DFT results

LiSrBi (P4/nmm) by r2SCAN → electronic permittivity by r2SCAN 9.87
BaPbBr₂F₂ (P4mm, no. 99) by r2SCAN → electronic permittivity by r2SCAN 3.92
MoSeS (P-6m2) by r2SCAN → electronic permittivity by r2SCAN 13.25
K2AgNbO4 (Amm2) by r2SCAN → electronic permittivity by r2SCAN 4.57
Na₂PdBr₄ (C2/m, no. 12) by r2SCAN → electronic permittivity by r2SCAN 3.58
CsSeCN (P4/nmm, no. 129) by r2SCAN → electronic permittivity by r2SCAN 2.88
Sr₂BiSbO₆ (P2₁/c, no. 14) by r2SCAN → electronic permittivity by r2SCAN 4.63
LaZrTaO6 (P321) by r2SCAN → electronic permittivity by r2SCAN 4.41